Crystal	System	Method	Remark	Result
amorphous In-Ga oxide (In:Ga = 1:5)	O atom (neighbours Ga at 1.80 Å (which has 4 O), Ga at 1.83 Å (4 O), Ga at 2.00 Å (5 O)), defect-free, quenched sample 7, 1 eV broadening, energy scale calibrated to ZnO's measured peak	LAK with a full core hole on r2SCAN geometries	not checked against measurements; a learned potential made the glass	O K-edge absorption cross section at the 1st of 4 peaks 0.99 Mb; maximum cross-section σ_max of O K-edge absorption peak 2 of 4 0.93 Mb; photoabsorption cross-section σ at the 3rd of 4 O K-edge peaks 0.81 Mb; oxygen K-edge X-ray absorption cross section at peak 4 of 4 0.42 Mb
amorphous InGaO_x (In/Ga = 1/2)	O atom (neighbours Ga at 1.86 Å (which has 4 O), Ga at 2.12 Å (5 O), In at 2.18 Å (6 O), In at 2.20 Å (6 O)), defect-free, quenched sample 1, 1 eV broadening, energy scale calibrated to ZnO's measured peak	r2SCAN with half a core hole	not checked against measurements; a learned potential made the glass	O K-edge absorption cross section at the 1st of 3 peaks 1.43 Mb; maximum cross-section σ_max of O K-edge absorption peak 2 of 3 0.89 Mb; photoabsorption cross-section σ at the 3rd of 3 O K-edge peaks 0.62 Mb
amorphous 3:1:1 indium-gallium-zinc oxide	O atom (neighbours Zn at 2.12 Å (which has 5 O), In at 2.12 Å (6 O), In at 2.13 Å (6 O), Zn at 2.14 Å (6 O)), defect-free, quenched sample 8, 1 eV broadening, energy scale calibrated to ZnO's measured peak	r2SCAN with a full core hole	not checked against measurements; a learned potential made the glass	O K-edge absorption cross section at the 1st of 2 peaks 0.84 Mb; maximum cross-section σ_max of O K-edge absorption peak 2 of 2 1.21 Mb
amorphous 2:1:2 indium-gallium-zinc oxide	O atom (neighbours Zn at 1.97 Å (which has 4 O), Zn at 2.09 Å (5 O), In at 2.10 Å (5 O), In at 2.18 Å (6 O)), defect-free, quenched sample 7, 1 eV broadening, energy scale calibrated to ZnO's measured peak	r2SCAN with a full core hole	not checked against measurements; a learned potential made the glass	O K-edge absorption cross section at the 1st of 2 peaks 0.94 Mb; maximum cross-section σ_max of O K-edge absorption peak 2 of 2 0.69 Mb
a-InGaZnO4 cooled at a rate of 3 × 10¹² K/s	O atom (neighbours Ga at 1.88 Å (which has 4 O), Ga at 2.00 Å (5 O), In at 2.18 Å (5 O), In at 2.28 Å (5 O); 2.24 Å from the defect) at an O vacancy (charge 0; the missing O was bonded to 3 In; nearest metals In at 1.7 Å, In at 2.1 Å, In at 2.4 Å, Ga at 2.9 Å and Ga at 3.5 Å), 1 eV broadening, energy scale calibrated to ZnO's measured peak	LAK with a full core hole on r2SCAN geometries	not checked against measurements; a learned potential made the glass	O K-edge absorption cross section at the 1st of 4 peaks 1.06 Mb; maximum cross-section σ_max of O K-edge absorption peak 2 of 4 0.84 Mb; photoabsorption cross-section σ at the 3rd of 4 O K-edge peaks 0.87 Mb; oxygen K-edge X-ray absorption cross section at peak 4 of 4 0.43 Mb
amorphous In-Zn oxide (In:Zn = 1:2)	O atom (neighbours Zn at 2.00 Å (which has 3 O), Zn at 2.02 Å (4 O), In at 2.11 Å (4 O), In at 2.31 Å (6 O); 2.66 Å from the defect) at an O vacancy (charge 0; the missing O was bonded to 2 In and 2 Zn; nearest metals In at 1.8 Å, Zn at 1.8 Å, Zn at 2.5 Å, In at 2.7 Å and Zn at 3.1 Å), 1 eV broadening, energy scale calibrated to ZnO's measured peak	r2SCAN with half a core hole	not checked against measurements; a learned potential made the glass	O K-edge absorption cross section at the 1st of 2 peaks 1.15 Mb; maximum cross-section σ_max of O K-edge absorption peak 2 of 2 0.48 Mb
amorphous InZnO_x (In/Zn = 2/1)	O atom (neighbours Zn at 2.05 Å (which has 5 O), In at 2.07 Å (5 O), In at 2.20 Å (5 O), In at 2.38 Å (6 O); 3.78 Å from the defect) at an O vacancy (charge 0; the missing O was bonded to 3 In and 1 Zn; nearest metals Zn at 1.8 Å, In at 1.8 Å, In at 2.5 Å, In at 2.7 Å and Zn at 3.8 Å), 1 eV broadening, energy scale calibrated to ZnO's measured peak	r2SCAN with half a core hole	not checked against measurements; a learned potential made the glass	O K-edge absorption cross section at the 1st of 3 peaks 0.98 Mb; maximum cross-section σ_max of O K-edge absorption peak 2 of 3 0.94 Mb; photoabsorption cross-section σ at the 3rd of 3 O K-edge peaks 0.78 Mb
amorphous Ga-Zn oxide (Ga:Zn = 2:1)	O atom (of a hydroxyl; neighbours Ga at 1.95 Å (which has 5 O), Zn at 2.10 Å (4 O), Zn at 2.10 Å (5 O); H at 1.000 Å; 1.0 Å from the defect) at interstitial H (charge +1; as a hydroxyl; nearest metals Ga at 2.4 Å, Zn at 2.5 Å, Zn at 2.5 Å, Ga at 2.7 Å and Ga at 2.8 Å), 1 eV broadening, energy scale calibrated to ZnO's measured peak	LAK with a full core hole on r2SCAN geometries	not checked against measurements; a learned potential made the glass	height of the only peak in the O K-edge absorption cross-section 1.66 Mb
amorphous 1:4:1 indium-gallium-zinc oxide	O atom (neighbours Ga at 1.88 Å (which has 4 O), Ga at 1.95 Å (4 O), In at 2.19 Å (6 O), In at 2.58 Å (6 O)), defect-free, quenched sample 7, 1 eV broadening, energy scale calibrated to ZnO's measured peak	r2SCAN with a full core hole	not checked against measurements; a learned potential made the glass	O K-edge absorption cross section at the 1st of 2 peaks 1.68 Mb; maximum cross-section σ_max of O K-edge absorption peak 2 of 2 0.88 Mb
amorphous Ga2O3	O atom (neighbours Ga at 1.86 Å (which has 5 O), Ga at 1.92 Å (6 O), Ga at 1.95 Å (5 O)), defect-free, quenched sample 7, 1 eV broadening, energy scale calibrated to ZnO's measured peak	LAK with a full core hole on r2SCAN geometries	not checked against measurements; a learned potential made the glass	O K-edge absorption cross section at the 1st of 3 peaks 0.95 Mb; maximum cross-section σ_max of O K-edge absorption peak 2 of 3 0.80 Mb; photoabsorption cross-section σ at the 3rd of 3 O K-edge peaks 0.77 Mb